Simulation summary

non-crystalline In–Ga–Zn oxide with [In]:[Ga]:[Zn] = 2:1:1, Ga atom (bonded to 5 O; 3.97 Å from the defect) at an O vacancy with one H 3.4 Å away (charge -1; as H on metal; the missing O was bonded to 3 In and 1 Zn; the metals nearest to the vacant site are Ga at 1.6 Å, In at 1.7 Å, In at 2.4 Å, Zn at 3.0 Å and In at 3.6 Å)
functional: HSE06 on r2SCAN geometries
remark: such values missed their lab check; a learned potential made the glass; metals trap two of the electrons, and in HSE06 such forms are almost never as stable as charge +1; the sign means little, as η is near 1
⁷¹Ga C_Q: 9.7 MHz

boron nitride (F-43m), C dopant on a B site, total magnetic moment 1 μB for q = 0 and 0 μB for q = -1
functional: r2SCAN
remark: one charge is never the lowest (negative U); such values missed their lab check
reorganisation energy λ for q = 0, starting at the q = -1 equilibrium geometry: 3.06 eV
Huang–Rhys S of the final charge state 0 after a vertical transition at the geometry of charge state -1: 29
energy of the effective phonon mode at charge 0, 1D configuration coordinate for the 0/-1 transition: 103 meV
reorganisation energy λ for q = -1, starting at the q = 0 equilibrium geometry: 0.95 eV
Huang–Rhys S of the final charge state -1 after a vertical transition at the geometry of charge state 0: 9.2
energy of the effective phonon mode at charge -1, 1D configuration coordinate for the 0/-1 transition: 97 meV

Al0.75Sc0.25N in the layered hexagonal phase constrained flat, with anion-site O at 6.25% and compensating cation vacancies at 2.08% of cation sites, pinned to the wurtzite polymorph's (0001) surface mesh, biaxial in-plane strain of +2%, cation disorder from a single Al35Sc12N45O3 SQS
functional: LDA
remark: not checked against measurements
cell parameter a: 3.267 angstrom
lattice parameter c: 4.311 angstrom

reaction TaCp2* → Ta(cyclo[CCHCHCHCH])(Cp)* + H* on N-terminated ε-TaN(10-11)
functional: optB88-vdW//rev-vdW-DF2
remark: the same calculation in rev-vdW-DF2 missed its lab check; the barrier may be too low, as DFT didn't follow the whole path; the barrier may be far too high, as the path may not begin at the reactant's lowest pose
activation barrier relative to the adsorbed reactant: 0.55 eV

5-atom Au nanocluster on β-Si3N4(10-10) whose surface holds 4.5 NH2 and 4.5 NH per nm², most stable structure that is 3D or stands on the surface
functional: r2SCAN+rVV10
r_min(Au-Au) within the cluster: 2.62 angstrom
distance to the nearest surface N atom: 2.19 angstrom
net Bader charge of the cluster: -0.34 e
sum of the Hirshfeld spin moments of the cluster atoms: 0.8 Bohr magnetons
adhesion energy of the cluster to the support, without cluster relaxation energy (positive = attractive): 4.10 eV

La2Si2O7 in the amorphous state, one H2 molecule, energetically preferred site in one glass model, centered 2.55 Å from the nearest atom of the unperturbed network, closest approach H–O at 2.25 Å, guest at rest
functional: r2SCAN+rVV10
remark: a learned potential made the glass
net charge of the molecule from Bader analysis: 0.00 e
intramolecular bond length: 0.750 angstrom
Δr_max of the host atoms: 0.11 angstrom
strain energy stored in the glass: 0.03 eV

polar orthorhombic (Pca21) ZrO2 with Mg on 6.25% of the cation sites and compensating vacancies on 3.12% of the O sites, (001) film at +2% biaxial strain, one quasi-random Zr30Mg2O62 cell
functional: r2SCAN+rVV10
remark: not checked against measurements
calculated E_g (counting any defect levels): 4.15 eV

β-gallium oxide (C2/m), Pd dopant on a Ga site, charge 0, spin 1/2, on the Ga site with 6 O at a mean 2.00 Å, about C1 symmetry, nucleus: O with 3 Ga at 1.85 to 2.02 Å and 1 Pd at 2.23 Å, 2.23 Å from the atom with the most spin
functional: HSE06
a_iso(¹⁷O): -73.5 MHz
anisotropic ¹⁷O hyperfine coupling constant b (A∥ = a + 2b): -20.1 MHz
¹⁷O nuclear quadrupole coupling e²Qq/h: -2.49 MHz
electric field gradient asymmetry parameter: 0.48
local spin population from Voronoi analysis: 0.119 electrons
spin-up minus spin-down s occupation in the atom's PAW sphere: 0.009 electrons

Pt_Si–H near the interface of HfO2/SiO2 on Si0.75Ge0.25(001) biaxially strained to Si, distance into Si0.75Ge0.25 from interface 1: 3.1 Å (upper (001) face of Si0.75Ge0.25, SiO2 overlayer)
functional: HISS
remark: one site in one model; not checked against measurements
E_pass (vs. H2 molecules, E_F at Si0.75Ge0.25 midgap, exothermic if negative): -0.21 eV

Mo/Si-terminated tetragonal MoSi2(110) surface with one top-plane Si atom replaced by Ir
functional: rev-vdW-DF2
remark: this method missed its lab check on pure metals
E_f(Ir_Si) with respect to solid Ir and Si: -0.15 eV
ΔE_seg (this site minus the equivalent site at 4.5 Å depth): -2.94 eV

silicon-I, Co interstitial complexed with substitutional Zn, charge 0, spin 1/2, about Cs symmetry, nucleus: Co with 1 Zn at 2.40 Å and 9 Si at 2.46 to 2.84 Å, part of the defect and with the most spin
functional: HSE06
remark: not checked against measurements; the ground state is unsure; may be spin-contaminated
quadrupolar coupling constant C_Q of ⁵⁹Co: 14.3 MHz
electric field gradient asymmetry parameter: 0.61

a free-standing (110) film of 8 cation layers cut from monoclinic (P21/c) HfO2, with 3 HCl taken up on each face per 38 Å² cell
functional: r2SCAN on r2SCAN+rVV10 geometries
remark: not checked against measurements; sensitive to the arrangement of H
magnitude of the vacuum-level offset between the two faces: 0.01 eV